## Al4ZnGa (space group P4/mmm)
r²SCAN results
E_form: 0.04 eV atom⁻¹

## Cs2KCo3Se6 (space group C2/m), +2.4% biaxial strain in the (100) plane
r²SCAN results
remark: without LO-TO splitting
highest-frequency Γ mode without LO–TO splitting: 264 1/cm

## Ti2Pd2GeSi (space group R3m, #160), +2.4% biaxial strain in (0001), no Poisson relaxation
r²SCAN results
⟨dNN⟩: 2.557 Å
shortest Pd–neighbor distance in the first coordination shell: 2.526 Å
largest Pd–ligand distance in the first coordination shell: 2.609 Å

## MgBe2S3 (space group Cc, #9)
r²SCAN results
remark: without LO-TO splitting
highest-frequency Γ mode without LO–TO splitting: 556 1/cm

## Mg2Al2Te4Se (space group P-3m1), -1% uniaxial strain along [1-100]
vdW-DF2 results
strain energy Es: 0.529 meV atom⁻¹
σ (uniaxial, tension positive): -0.520 GPa

## ZnNi2In (space group P63/mmc, #194)
PBEsol results
elastic stiffness constant C33: 227.1 GPa
elastic stiffness constant C44: 51.77 GPa
Poisson's ratio (Voigt–Reuss–Hill average): 0.321
polycrystalline longitudinal sound velocity: 4.933 km s⁻¹
polycrystalline transverse sound velocity: 2.535 km s⁻¹
Debye temperature derived from elastic moduli: 351.5 K

## AuAs (space group P-3m1, #164)
r²SCAN results
volume per atom: 21.6 Å^3/atom

## Zn4SeS2Te (space group Cm, #8), +3.6% axial strain along [100] at fixed cross-section
r²SCAN+D4 results
strain energy Es: 10.01 meV atom⁻¹
σ (uniaxial, tension positive): 3.899 GPa